Calculated properties

interstitial Rh in organosilicate glass (SiCOH), CH3/Si = 1/3, defect charge 0, energetically preferred site of each cell, arithmetic mean over cells | r2SCAN meta-GGA (remark: the glass is a bond-switching model) | q_Bader(Rh) -0.25 e | net magnetic moment (spin) 1 Bohr magnetons
atomic H on tetragonal-phase MoSi2(112), Si termination, precovered by 1.8 C6H6 groups per nm², simulation cell of 1.65 nm² in the surface plane | RPBE//rev-vdW-DF2 (remark: the same calculation in rev-vdW-DF2 missed its lab check on clean surfaces; an adsorbed state may be short-lived) | E_f [reference species: H2(g)] -0.29 eV
zircon-type HfSiO4, substitutional zinc on the hafnium site, charge -1, spin 1/2, about Cs symmetry, nucleus: O with 1 Si at 1.57 Å and 1 Hf at 2.09 Å, 2.54 Å from the atom with the most spin | HSE06 hybrid DFT (remark: this charge is never the stable one) | ¹⁷O principal hyperfine coupling constant (smallest in magnitude) 3.69 MHz | intermediate-magnitude principal value of the ¹⁷O hyperfine tensor 3.94 MHz | ¹⁷O A-tensor eigenvalue of largest magnitude -46.8 MHz | core spin-polarisation contribution to A_iso(¹⁷O) 14.1 MHz
pristine TiN (100) facet, Si atom (bonded to 2 Cl, and to N and Ti of the surface) of intact adsorbed SiCl2, 0.86 nm⁻² coverage | RPBE ΔSCF on r²SCAN+rVV10 geometries (remark: its lab check passed, but had no case like this) | Si 2p3/2 binding energy (referenced to the Fermi level, calibrated to one measured line) 101.07 eV
amorphous oxide of Ga and Zn in the atomic ratio 2:1, O atom (bonded to 2 Ga at 1.83 to 1.84 Å), sample 7, generated by quenching, no defect introduced | LAK on r²SCAN geometries (remark: such values missed their lab check; a learned potential made the glass) | ¹⁷O quadrupolar coupling constant C_Q -5.55 MHz
α-Al2O3, substitutional yttrium on the aluminum site next to substitutional hafnium on the aluminum site, charge state -1 | r2SCAN meta-GGA (remark: such values missed their lab check, which had only other elements) | initial-state ΔBE(Al 2p) vs. defect-free crystal (single atom at r = 2.3 Å from defect center) -1.00 eV | initial-state ΔBE(Al 2p) vs. defect-free crystal (single atom at r = 2.4 Å from defect center) -0.30 eV | initial-state ΔBE(Al 2p) vs. defect-free crystal (single atom at r = 2.6 Å from defect center) -0.40 eV
4H-SiC (P63mc) doped with oxygen to 1.3×10²¹ cm⁻³ (2.78% of the silicon sites), neutral charge state, periodic dopant images, hexagonal site coordinated by 4 C, cell held at the pristine r2SCAN lattice, point symmetry m (Cs), SOC neglected | r2SCAN meta-GGA (remark: not checked against measurements; another form is close in energy, and other methods may prefer it; other states lie between the host-like edges) | calculated doping-induced band gap change between the host-like band edges 0.115 eV
Zn monomer at an A step (square microfacet) on Hf(0001) | GGA-PBEsol | distance to the nearest Hf atom at the step's foot 2.76 Å | size of the Hirshfeld local spin moment at the step foot 0.00 Bohr magnetons
Cl at an interstitial site in amorphous In-Ga oxide (In:Ga = 1:1 at. ratio), at a site where it is a chloride anion at net charge -1, Cl bound to In neighbors at 2.46 and 2.66 Å, electron chemical potential at the CBM, μ_Cl = ½μ(Cl2) | HSE06 hybrid DFT (remark: a learned potential made the glass; not checked against measurements; one site in one model) | energy of formation for charge state -1 0.04 eV
amorphous Ga-Zn oxide (Ga:Zn = 5:1), O atom (neighbours Ga at 1.87 Å (which has 4 O), Ga at 1.96 Å (5 O), Ga at 2.00 Å (4 O), Ga at 2.25 Å (5 O); 2.92 Å from the defect) at an O vacancy (charge +2; the missing O was bonded to 3 Ga; nearest metals Ga at 2.3 Å, Ga at 2.3 Å, Ga at 2.9 Å, Ga at 3.0 Å and Zn at 3.3 Å) | HSE06 on r²SCAN geometries (remark: such values missed their lab check; a learned potential made the glass; includes a lasting rearrangement of the glass) | ¹⁷O quadrupolar coupling constant C_Q 3.29 MHz | EFG asymmetry parameter η 0.39
amorphous In-Ga-Zn oxide (In:Ga:Zn = 1:3:6), O atom (bonded to 2 Ga and 1 Zn; 3.35 Å from the defect) at an O vacancy holding one H (charge -1; as H on metal; the missing O was bonded to 1 Ga and 3 Zn; nearest metals Zn at 1.5 Å, Ga at 1.7 Å, Zn at 2.0 Å, Zn at 2.3 Å and Ga at 3.5 Å) | r2SCAN meta-GGA (remark: not checked against measurements; a learned potential made the glass; metals trap two of the electrons, and in HSE06 such forms are almost never as stable as charge +1; without the cell's charged background, about 0.2 eV higher per unit of positive charge; with the core hole its sign may differ) | initial-state O 1s core-level binding energy shift relative to the O average in the defect-free film 0.22 eV | O 1s binding energy shift in the initial-state approximation, relative to the same atom without the defect -0.18 eV
interstitial H near the GeO2/Ge(111) interface, 1.2 Å deep in the amorphous GeO2 measured from interface #1, number of O bonds 1 for charge +1 e and 1 for charge -1 e | HISS (remark: one site in one model; the H stays a proton, with its electrons on the stack's own atoms; the same calculation in HSE06 missed its lab check) | thermodynamic transition level ε(+1/-1) relative to the Ge valence band maximum 0.79 eV
AlN(10-10), with one OH on each top Al and one H on each top N, Mo atom (bonded to 2 O and 2 Cl, and to 2 O of the surface) of intact adsorbed MoO2Cl2, coverage 1.08 per nm² | HSE06 ΔSCF on r²SCAN+rVV10 geometries (remark: its lab check passed, but had no case like this; the surface is metastable, as it has a lower form; its calibration, in a metal, may not carry over; less sure, as electrons probably drifted into a level that the hole pulls down; functionals disagree widely; less sure for a transition metal in a compound) | Mo 3d5/2 binding energy (referenced to the vacuum level of the adsorbate-free surface, calibrated to one measured line) 238.04 eV
a shorted capacitor of polar (Pca21) ZrO2 (001) between Mo(110) electrodes, 8 cation planes thick, bcc Mo strained to fit the film, abrupt single-domain model, polarization counted from cubic fluorite, with 1/2 N added for each outermost cation at its top interface, polarized toward the top interface, planes counted from the interface that the polarization points away from | r²SCAN+rVV10 (remark: not checked against measurements) | DOS at the Fermi level in cation layer 7 0.0092 per eV per cation | DOS at the Fermi level in cation layer 8 0.12 per eV per cation
gaseous BMe2(hfac), name: (hexafluoroacetylacetonato)dimethylborane | binary-encounter-Bethe (BEB) theory on G0W0 levels//ωB97X-D3(BJ) (remark: not checked against measurements) | electron impact energy at maximum σ_ion 96 eV
Ru2Al3 [I4/mmm, tetragonal], vacancy-assisted bismuth migration, begun from Bi on an Ru site and an Ru vacancy, lowest pair configuration with Bi relocated to an Al site | optB86b-vdW on r²SCAN geometries (remark: the same calculation in r2SCAN missed its lab check; an upper bound) | Q at fixed vacancy concentration 2.71 eV